Computed values

| Formula | Symmetry | Method | Result |
|---|---|---|---|
| Zr3C2 | P63/mmc | PET-MAD-S 1.6 (machine-learned potential) | lowest optical phonon at the zone centre (negative if imaginary) -27.32 cm⁻¹ |
| CdAuAlSe4 | R3m | DFT-PBEsol | volume 24.5 Å³ per atom |